First-principles data

AgInGeS4 (space group I-4, #82) by r2SCAN -> electron DOS effective mass 0.25 mₑ, effective density of states in the conduction band at 300 K 3.2e+18 cm^-3, energy separation between the two lowest conduction bands 1.29 eV, effective hole mass 1.9 mₑ, hole density-of-states effective mass 5.1 mₑ, N$_V$ (300 K) 2.9e+20 cm^-3
Cl$_6$Cu$_2$In (space group C2/c) by r²SCAN+U+rVV10 -> N_3d(E$_F$) of Cu in states/(eV·Cu atom) 0.29, N_5s(E$_F$) of In in states/(eV·In atom) 0.001, N_5p(E$_F$) of In in states/(eV·In atom) 0.001, N_3p(E$_F$) of Cl in states/(eV·Cl atom) 0.048
Rb3PbMg2Cl9 (space group P-3m1) by r²SCAN+rVV10 -> electron effective mass m* 0.47 mₑ
CrFe$_2$GaN (space group C2/m) by r2SCAN -> principal EFG component V$_{zz}$ at the Ga site -3.86 ×10²¹ V/m², gallium electric field gradient (EFG) asymmetry parameter 0.69, magnitude of the Ga quadrupole coupling constant 16.0 MHz, Ga NQR frequency ν$_{NQR}$ (highest line) 8.58 MHz, principal EFG component V$_{zz}$ at the N site -1.68 ×10²¹ V/m², nitrogen electric field gradient (EFG) asymmetry parameter 0.22
NbO$_5$RbTi (space group Pnma) by r2SCAN -> ΔE$_f$ -2.98 eV atom⁻¹
L12 Ga$_3$Sc by r2SCAN -> average QTAIM charge of Sc 1.40 e, average QTAIM charge of Ga -0.47 e
Co$_3$NiPt$_{12}$ (space group P4/mmm) by r2SCAN -> ΔE$_f$ -0.12 eV atom⁻¹
PtY$_4$ (space group I4/m) by r2SCAN -> C11 71.3 GPa, C12 40.1 GPa, C13 36.7 GPa, C33 124 GPa, C44 30.8 GPa, C66 30.3 GPa
O$_{12}$Y$_4$Zr$_3$ (space group P-1) by r2SCAN -> electron DOS effective mass 8.6 mₑ, effective density of states in the conduction band at 300 K 6.3e+20 cm^-3, energy separation between the two lowest conduction bands 0.06 eV, effective hole mass 10 mₑ, hole density-of-states effective mass 12 mₑ, N$_V$ (300 K) 1.1e+21 cm^-3
Ag$_2$Cl$_6$LiZn (space group P1) by r2SCAN -> imaginary dielectric function ε$_2$ (interband only) at 3 eV 0.41, imaginary dielectric function ε$_2$ (interband only) at 5 eV 0.99
Ta$_4$W (space group I4/m) by r2SCAN -> C11 320 GPa, C12 165 GPa, C13 169 GPa, C33 326 GPa, C44 74.4 GPa, C66 77.2 GPa
CsKTcO4 (space group P21/m) by r²SCAN shifted to the HSE06 gap -> index of refraction at 38° to the a-axis for a wavelength of 589 nm 1.61, index of refraction along b at a wavelength of 589 nm 1.65, RI at 589 nm (20° from the c axis) 1.73
CaPtP2 (space group P2/m) by r2SCAN -> density of states at the Fermi energy 0.081 per eV per atom
Mg$_4$Rh$_2$Y (space group P4$_2$/mnm) by r2SCAN -> real permittivity ε′ at 633 nm -9.8, imaginary dielectric function ε$_2$(633 nm) 18
alpha-VO(SO4) (space group P4/n) by r²SCAN+U+rVV10 shifted to the HSE06 gap -> long-wavelength refractive index 1.87, optical permittivity ε$_{opt}$ 3.49, real refractive index (589 nm) 1.90, optical birefringence (λ → ∞) 0.206, birefringence Δn at 589 nm 0.219, Abbe number V$_d$ 37; vs expt.: VO(SO4) (phase not stated): refractive index = 1.778 (at 589 nm, middle principal value)
KAgZn2Cl6 (space group C2/c, #15) by r²SCAN+SOC -> r2SCAN+SOC band gap 3.27 eV